Computed values

ordered Ge0.625Si0.375 in Cm, +1% (001) biaxial strain
functional: Tersoff (force field)
volume: 21.9 Å³ per atom

ZnNi2Ge in Fm-3m, at a pressure of 1.5 GPa
functional: DFT-PBEsol
remark: without LO-TO splitting
top optical phonon: 225 cm⁻¹

GeC in P63/mmc, at 1.5 GPa
functional: r²SCAN+D3(BJ)
remark: without LO-TO splitting
top optical phonon: 880 cm⁻¹

monoclinic selenium in P21/c, (001)-plane biaxial strain: -1.5%, cell clamped out of plane
functional: HSE06@PBE
calculated band gap: 1.91 eV
measured: unstrained Se (β, P21/c): band gap = 1.74 eV